First-principles data

Task: estimate the r2SCAN result for SmOCl (P4/nmm) (at 600 K).
Answer: median speed (heat carriers along the best direction) 2.2 km/s and median lifetime (heat carriers along the best direction) 1.9 ps

Task: estimate the r2SCAN result for Au2O3 (Fdd2) (at 600 K).
Answer: median speed (heat carriers along the worst direction) 1.3 km/s and median lifetime (heat carriers along the worst direction) 29 ps

Task: estimate the r2SCAN+rVV10 result for MnSeS (R3m) (at 600 K).
Answer: median speed (heat carriers along the worst direction) 1.4 km/s and median lifetime (heat carriers along the worst direction) 19 ps

Q: What does r2SCAN+rVV10 give for Se1 Te1 W1 (P-6m2) (300 K)?
A: The median speed (heat carriers along the worst direction) is 1.3 km/s and the median lifetime (heat carriers along the worst direction) is 110 ps.

Task: estimate the r2SCAN+rVV10 result for Cs1 Cu1 S4 (P2_12_12_1) (300 K).
Answer: median speed (heat carriers along the best direction) 1.3 km/s and median lifetime (heat carriers along the best direction) 5.0 ps

Task: estimate the r2SCAN result for Cu1 Mg1 O2 (I4_1/amd) (300 K).
Answer: median speed (heat carriers along the best direction) 3.8 km/s and median lifetime (heat carriers along the best direction) 18 ps

Q: What does r2SCAN give for Al1 Cs1 F4 (P-62m) (300 K)?
A: The median speed (heat carriers along the best direction) is 2.3 km/s and the median lifetime (heat carriers along the best direction) is 0.95 ps.

Q: What does r2SCAN+rVV10 give for Bi1 Ca3 N1 (P6_3/mmc) (300 K)?
A: The median speed (heat carriers along the best direction) is 3.2 km/s and the median lifetime (heat carriers along the best direction) is 3.8 ps.

Task: estimate the r2SCAN+rVV10 result for Ca1 La2 Se4 (P2/m) (300 K).
Answer: median speed (heat carriers along the worst direction) 1.2 km/s and median lifetime (heat carriers along the worst direction) 14 ps

Q: What does r2SCAN give for Pt2 S3 Tl1 (P-3m1) (600 K)?
A: The median speed (heat carriers along the best direction) is 1.3 km/s and the median lifetime (heat carriers along the best direction) is 5.4 ps.

Task: estimate the r2SCAN result for Ag1 Pd2 S3 (P-3m1) (600 K).
Answer: median speed (heat carriers along the best direction) 1.3 km/s and median lifetime (heat carriers along the best direction) 1.8 ps

Q: What does r2SCAN+rVV10 give for hexagonal ZnIn2S4 (P-3m1) (300 K)?
A: The median speed (heat carriers along the worst direction) is 1.7 km/s and the median lifetime (heat carriers along the worst direction) is 52 ps.